{"formula": "gaseous GeH(vinyl)", "case": "name: hydrido(vinyl)germanium", "xc": "binary-encounter-Bethe (BEB) theory on G0W0 levels//ωB97X-D3(BJ)", "remark": "not checked against measurements", "peak position of the electron-impact ionization cross section [eV]": 61}
{"formula": "gaseous GeF4(NCMe)", "case": "name: (acetonitrile)tetrafluorogermanium", "xc": "binary-encounter-Bethe (BEB) theory on G0W0 levels//ωB97X-D3(BJ)", "remark": "not checked against measurements", "peak position of the electron-impact ionization cross section [eV]": 100}
{"formula": "gaseous GaMe2(iBu)", "case": "name: isobutyldimethylgallium", "xc": "binary-encounter-Bethe (BEB) theory on G0W0 levels//ωB97X-D3(BJ)", "remark": "not checked against measurements", "peak position of the electron-impact ionization cross section [eV]": 72}
{"formula": "gaseous triazole", "case": "name: 1,2,4-triazole", "xc": "binary-encounter-Bethe (BEB) theory on G0W0 levels//ωB97X-D3(BJ)", "remark": "not checked against measurements", "peak position of the electron-impact ionization cross section [eV]": 82}
{"formula": "gaseous GaMe(OH)2", "case": "name: dihydroxo(methyl)gallium", "xc": "binary-encounter-Bethe (BEB) theory on G0W0 levels//ωB97X-D3(BJ)", "remark": "not checked against measurements", "peak position of the electron-impact ionization cross section [eV]": 87}
{"formula": "gaseous PO(OH)2", "case": "name: dihydroxooxophosphorus", "xc": "binary-encounter-Bethe (BEB) theory on G0W0 levels//ωB97X-D3(BJ)", "remark": "not checked against measurements", "peak position of the electron-impact ionization cross section [eV]": 90}
{"formula": "gaseous AlH3(py)", "case": "name: trihydrido(pyridine)aluminium", "xc": "binary-encounter-Bethe (BEB) theory on G0W0 levels//ωB97X-D3(BJ)", "remark": "not checked against measurements", "peak position of the electron-impact ionization cross section [eV]": 69}
{"formula": "gaseous Al(PH3)", "case": "name: (phosphine)aluminium", "xc": "binary-encounter-Bethe (BEB) theory on G0W0 levels//ωB97X-D3(BJ)", "remark": "not checked against measurements", "peak position of the electron-impact ionization cross section [eV]": 45}
{"formula": "gaseous Mg(OH)(dmap)", "case": "name: (1-dimethylamino-2-propoxo)(hydroxo)magnesium", "xc": "binary-encounter-Bethe (BEB) theory on G0W0 levels//ωB97X-D3(BJ)", "remark": "not checked against measurements", "peak position of the electron-impact ionization cross section [eV]": 77}
{"formula": "gaseous C2HF3", "case": "name: trifluoroethylene", "xc": "binary-encounter-Bethe (BEB) theory on G0W0 levels//ωB97X-D3(BJ)", "remark": "not checked against measurements", "peak position of the electron-impact ionization cross section [eV]": 108}
{"formula": "gaseous MgH(tBu)", "case": "name: (tert-butyl)hydridomagnesium", "xc": "binary-encounter-Bethe (BEB) theory on G0W0 levels//ωB97X-D3(BJ)", "remark": "not checked against measurements", "peak position of the electron-impact ionization cross section [eV]": 64}
{"formula": "gaseous GaHEt", "case": "name: ethylhydridogallium", "xc": "binary-encounter-Bethe (BEB) theory on G0W0 levels//ωB97X-D3(BJ)", "remark": "not checked against measurements", "peak position of the electron-impact ionization cross section [eV]": 68}
{"formula": "gaseous SbH2", "case": "name: antimony dihydride", "xc": "binary-encounter-Bethe (BEB) theory on G0W0 levels//ωB97X-D3(BJ)", "remark": "not checked against measurements", "peak position of the electron-impact ionization cross section [eV]": 50}
{"formula": "gaseous AlF3", "case": "name: aluminium trifluoride", "xc": "binary-encounter-Bethe (BEB) theory on G0W0 levels//ωB97X-D3(BJ)", "remark": "not checked against measurements", "peak position of the electron-impact ionization cross section [eV]": 112}
{"formula": "gaseous SnMe3(NHtBu)", "case": "name: (tert-butylamido)trimethyltin", "xc": "binary-encounter-Bethe (BEB) theory on G0W0 levels//ωB97X-D3(BJ)", "remark": "not checked against measurements", "peak position of the electron-impact ionization cross section [eV]": 70}
{"formula": "gaseous GeMe(OH)", "case": "name: hydroxo(methyl)germanium", "xc": "binary-encounter-Bethe (BEB) theory on G0W0 levels//ωB97X-D3(BJ)", "remark": "not checked against measurements", "peak position of the electron-impact ionization cross section [eV]": 70}
{"formula": "gaseous PCl2(hmds)", "case": "name: (bis(trimethylsilyl)amino)dichlorophosphine", "xc": "binary-encounter-Bethe (BEB) theory on Hartree-Fock orbitals with an ωB97M-V threshold", "remark": "not checked against measurements", "peak position of the electron-impact ionization cross section [eV]": 72}
{"formula": "gaseous GeMeI", "case": "name: iodo(methyl)germanium", "xc": "binary-encounter-Bethe (BEB) theory on G0W0 levels//ωB97X-D3(BJ)", "remark": "not checked against measurements", "peak position of the electron-impact ionization cross section [eV]": 55}
{"formula": "gaseous SeS", "case": "name: selenium monosulfide", "xc": "binary-encounter-Bethe (BEB) theory on G0W0 levels//ωB97X-D3(BJ)", "remark": "not checked against measurements", "peak position of the electron-impact ionization cross section [eV]": 58}
{"formula": "gaseous c-C4F7", "case": "name: heptafluorocyclobutyl radical", "xc": "binary-encounter-Bethe (BEB) theory on G0W0 levels//ωB97X-D3(BJ)", "remark": "not checked against measurements", "peak position of the electron-impact ionization cross section [eV]": 115}
{"formula": "gaseous Si3Cl8", "case": "name: octachlorotrisilane", "xc": "binary-encounter-Bethe (BEB) theory on G0W0 levels//ωB97X-D3(BJ)", "remark": "not checked against measurements", "peak position of the electron-impact ionization cross section [eV]": 68}
{"formula": "gaseous BH2(OSiMe3)", "case": "name: (trimethylsiloxy)borane", "xc": "binary-encounter-Bethe (BEB) theory on G0W0 levels//ωB97X-D3(BJ)", "remark": "not checked against measurements", "peak position of the electron-impact ionization cross section [eV]": 73}
{"formula": "gaseous ZnH(NEtMe)", "case": "name: (ethylmethylamido)hydridozinc", "xc": "binary-encounter-Bethe (BEB) theory on G0W0 levels//ωB97X-D3(BJ)", "remark": "not checked against measurements", "peak position of the electron-impact ionization cross section [eV]": 79}
{"formula": "gaseous AlH2(NMe3)", "case": "name: dihydrido(trimethylamine)aluminium", "xc": "binary-encounter-Bethe (BEB) theory on G0W0 levels//ωB97X-D3(BJ)", "remark": "not checked against measurements", "peak position of the electron-impact ionization cross section [eV]": 65}
{"formula": "gaseous COF2", "case": "name: carbonyl fluoride", "xc": "binary-encounter-Bethe (BEB) theory on G0W0 levels//ωB97X-D3(BJ)", "remark": "not checked against measurements", "peak position of the electron-impact ionization cross section [eV]": 115}
{"formula": "gaseous SnH(OMe)", "case": "name: hydrido(methoxo)tin", "xc": "binary-encounter-Bethe (BEB) theory on G0W0 levels//ωB97X-D3(BJ)", "remark": "not checked against measurements", "peak position of the electron-impact ionization cross section [eV]": 66}
{"formula": "gaseous AsH2(hmds)", "case": "name: (bis(trimethylsilyl)amino)arsine", "xc": "binary-encounter-Bethe (BEB) theory on Hartree-Fock orbitals with an ωB97M-V threshold", "remark": "not checked against measurements", "peak position of the electron-impact ionization cross section [eV]": 70}
{"formula": "gaseous GeMe3(StBu)", "case": "name: (tert-butanethiolato)trimethylgermane", "xc": "binary-encounter-Bethe (BEB) theory on G0W0 levels//ωB97X-D3(BJ)", "remark": "not checked against measurements", "peak position of the electron-impact ionization cross section [eV]": 68}
{"formula": "gaseous SOF2", "case": "name: thionyl fluoride", "xc": "binary-encounter-Bethe (BEB) theory on G0W0 levels//ωB97X-D3(BJ)", "remark": "not checked against measurements", "peak position of the electron-impact ionization cross section [eV]": 106}
{"formula": "gaseous SnH2(NH3)", "case": "name: amminedihydridotin", "xc": "binary-encounter-Bethe (BEB) theory on G0W0 levels//ωB97X-D3(BJ)", "remark": "not checked against measurements", "peak position of the electron-impact ionization cross section [eV]": 53}
{"formula": "gaseous BCl2(OPh)", "case": "name: dichloro(phenoxy)borane", "xc": "binary-encounter-Bethe (BEB) theory on G0W0 levels//ωB97X-D3(BJ)", "remark": "not checked against measurements", "peak position of the electron-impact ionization cross section [eV]": 74}
{"formula": "gaseous GeH2(PMe3)", "case": "name: dihydrido(trimethylphosphine)germanium", "xc": "binary-encounter-Bethe (BEB) theory on G0W0 levels//ωB97X-D3(BJ)", "remark": "not checked against measurements", "peak position of the electron-impact ionization cross section [eV]": 61}